DFT results

Formula	Symmetry	Case	Functional	Remark	Result
Bi2Mn2Ba(001)	I4/mmm, no. 139	-	r²SCAN+rVV10	-	surface energy σ 0.59 J m-2
Sn3Ta6C4	P-6m2, no. 187	-	DFT (r2SCAN)	-	cell volume per atom 15.6 Å^3/atom
Sm3Pd3Ga8	Immm	(001) surface	DFT (r2SCAN)	on (001), nearest to Ga	EFS(H2 dissociation, adjacent fragments, r²SCAN) -0.68 eV
Zn2TlCl5	Fd-3m, no. 227	-	r²SCAN+rVV10	-	volumetric mass density 3.90 g/cc; energy above the lowest-energy combination of other phases 4 meV per atom; cohesive energy per atom 2.89 eV/atom
BeB2C2	Pmmn, no. 59	-	DFT (r2SCAN)	-	B0 202 GPa
Ga9Mg3As11	R3m, no. 160	-	DFT (r2SCAN)	-	cell volume per atom 23.0 Å^3/atom
pyrochlore Hf2Y2O7	Fd-3m, no. 227	-	DFT (r2SCAN)	-	cell volume per atom 13.0 Å^3/atom
ordered Hf0.25Zr0.75O2(001)	I-42m, no. 121	-	DFT (r2SCAN)	-	surface energy σ 1.42 J m-2
Ta2Zn2Sr4O11	Cm, no. 8	-	hybrid DFT (HSE06)	-	theoretical min. direct gap 4.33 eV
Cr3Al8Te16	P-3m1, no. 164	-	r²SCAN+rVV10	the magnetic order is undecided	total magnetic moment per atom 0.37 μB/atom
Mo3MgS4	P-1, no. 2	-	hybrid DFT (HSE06)	-	theoretical min. direct gap 2.23 eV; theoretical band gap in the presence of spin-orbit coupling 2.06 eV
Ta3O2	P4/mmm, no. 123	-	DFT (r2SCAN)	-	heat of formation -1.48 eV/atom
NbMg2Li3O6	Fddd, no. 70	neutral O monovacancy (VO), at the O-rich extreme	hybrid DFT (HSE06)	-	formation energy E_f 6.61 eV
Hf4Bi4Ba3K5O24	P-43m, no. 215	-	DFT (LDA)	-	total magnetic moment per atom 0.00 μB/atom
SnGeO2F4	P-1, no. 2	-	r²SCAN+rVV10	-	cell volume per atom 11.5 Å^3/atom
PbAs2O6	C2/c, no. 15	-	DFT (r2SCAN)	-	total magnetic moment per atom 0.00 μB/atom